1. rhombohedral barium titanate, Fe dopant on a Ba site: DD-RSH-CAM distance between Fe and its nearest neighbor O in the +2 charge state 1.82 Å, Fe displacement from the ideal lattice site, charge state +2 1.35 Å, distance between Fe and its nearest neighbor O in the +1 charge state 1.93 Å, Fe displacement from the ideal lattice site, charge state +1 1.20 Å, distance between Fe and its nearest neighbor O in the 0 charge state 2.06 Å, Fe displacement from the ideal lattice site, charge state 0 1.12 Å
2. InGaZnO4 (IGZO) [P2/m], Al dopant on a Ga site, Ga and Zn ordered in rows, charge 0, Cs symmetry, local vibrational mode: the only one, mainly a stretch of O-Al: RPBE at r²SCAN's lattice (remark: its lab check passed, but had no case like this; may lie within the host's longitudinal optical band) harmonic vibrational wavenumber 713 1/cm
3. homogeneous gas-phase protolytic reaction between ZrCl4 and CH3OH producing Zr(CH3O)Cl3 and HCl: PBE0-D3(BJ)//ωB97X-D3(BJ) (remark: the same calculation in ωB97M-V missed its lab check on transition metals' reaction enthalpies) enthalpy change from reactants to products at 298 K -3.1 kJ mol⁻¹
4. Ru (0001), bare, reaction Ru(EtCp)2 → C14H17Ru* + H* (by C-H scission; Ru(EtCp)2 = bis(ethylcyclopentadienyl)ruthenium) at a full inhibitor layer of bis(dimethylamino)dimethylsilane (bound by SiMe2(NMe2)2 → SiC6H17N2* + ½ H2; 1.9 per nm²), 1.57 nm² periodic slab, gas held at 10 Pa: transition-state theory on rev-vdW-DF2//r²SCAN+rVV10 (remark: not checked against measurements; an unconfirmed saddle; the inhibitors move aside, over an unknown barrier; with estimated vibrations) k_B T² d ln k/dT for the reaction from the adsorbed state at 250 °C 0.65 eV, log10 of the rate constant from the adsorbed state in s⁻¹ at 250 °C 6.6, common logarithm of the rate coefficient for the reverse process (per second) at 250 °C 8.5, log10 of the reaction probability per surface collision at 250 °C -6.5